Computed values

compound, space group, case, method, result, measured
Rb2TaBr2I4, I4/mmm, -, DFT-r2SCAN, average volume per atom 39.5 Å3/atom, -
SrAg2SiS3Se, P1, -, DFT-r2SCAN, cell parameter a 6.167 Å; b 6.189 Å; c 6.192 Å; density 4.615 g/cc; average distance from each atom to its closest neighbor 2.369 Å, -
LiTaTe2, "P63/mmc, hexagonal", -, WC, average volume per atom 22.5 Å3/atom, -
α-C2SiTi3, -, under +0.75% shear between [11-20] and [0001], DFT-HSE06, computed E_g 0.00 eV, "unstrained C2SiTi3 (P63/mmc): band gap 0 eV (a metal, no gap)"